[r2SCAN+rVV10] trigonal Ca2 H3 I1 in #164: net magnetization = 0.0 Bohr magnetons per atom
[DFT-r2SCAN] monoclinic Ge2 Rh3 Zr1 in #11: net magnetization = 0.0 Bohr magnetons per atom
[DFT-r2SCAN] monoclinic Ni1 S4 V2 in #12: net magnetization = 0.3 Bohr magnetons per atom
[r2SCAN+rVV10] AgGaTeSe in I212121: net magnetization = 0.0 Bohr magnetons per atom
[DFT-r2SCAN] tetragonal Fe3 Li1 Ni12 in #123: net magnetization = 1.1 Bohr magnetons per atom
[DFT-r2SCAN] ZnAlON in Pca21: net magnetization = 0.0 Bohr magnetons per atom
[DFT-r2SCAN] B2 CaPd: net magnetization = 0.0 Bohr magnetons per atom
[r2SCAN+U+rVV10] orthorhombic Cu2 Ni1 O6 Te1 in #73: net magnetization = 0.0 Bohr magnetons per atom